Simulation summary

## GaAl₃N₃P in No. 8, neutral Ga-site vacancy (next to 4 N), calculated in a cell of 32 atoms
DFT (r2SCAN) results
remark: doubtful: the moment doesn't fit the electron count, so bands are partly filled on this k-mesh
M_tot per cell: 2 μB
highest spin magnetic moment among all atomic sites: 0.511 μB

## γ-Mg₂GeO₄, Fe-on-Mg substitution, site fraction 1/16
rSCAN results
M_tot per cell: 4 μB
highest spin magnetic moment among all atomic sites: 3.618 μB

## ordered InSe₀.₇₅S₀.₂₅ in No. 156, neutral In-site vacancy (site 4 of 4), calculated in a cell of 32 atoms
HSEsol results
remark: doubtful
M_tot per cell: 0.497 μB
highest spin magnetic moment among all atomic sites: 0.119 μB

## YScIn₂N₄ in No. 99, Hg-on-In substitution (site 1 of 2), site fraction 1/8
r²SCAN+rVV10 results
remark: doubtful: the moment doesn't fit the electron count, so bands are partly filled on this k-mesh
M_tot per cell: 0.834 μB
highest spin magnetic moment among all atomic sites: 0.160 μB

## Tl₂SnTe₅ in No. 69, Sb-on-Te substitution (4-fold site), site fraction 1/20
DFT (r2SCAN) results
remark: doubtful: the moment doesn't fit the electron count, so bands are partly filled on this k-mesh
M_tot per cell: 0.889 μB
highest spin magnetic moment among all atomic sites: 0.284 μB

## Sr₂NiZn₂P₃ in No. 194, Cu-on-Zn substitution, site fraction 1/12
DFT (PBEsol) results
remark: doubtful: two programs disagree under PBEsol
M_tot per cell: 0.036 μB

## Ba₂LaRuO₆ in No. 148, Li-on-Ru substitution, site fraction 1/4
DFT (r2SCAN) results
remark: not the ground state; doubtful: the moment doesn't fit the electron count, so bands are partly filled on this k-mesh
M_tot per cell: 10.41 μB
highest spin magnetic moment among all atomic sites: 1.557 μB

## LiH₂SeI in No. 51, neutral I-site vacancy, calculated in a cell of 40 atoms
DFT (LDA) results
M_tot per cell: 1 μB
highest spin magnetic moment among all atomic sites: 0.040 μB